{"compound": "Li2PdBr4", "space_group": "I4/m", "method": "r2SCAN meta-GGA", "D_calc [g cm⁻³]": 4.01, "formation energy ΔEcp relative to the most competing phases [meV atom⁻¹]": 44, "cohesive energy [eV per atom]": 2.93}